TlCuF3 in I4/mcm, neutral Cu vacancy, 30-atom cell by GGA-PBEsol → N(E) within ~0.4 eV of E<sub>F</sub> 0.404 states/eV per atom
La<sub>3</sub>YIn<sub>4</sub> in P4/mmm, neutral In-on-La antisite (8-fold site), 32-atom supercell by GGA-PBEsol → N(E) within ~0.4 eV of E<sub>F</sub> 0.766 states/eV per atom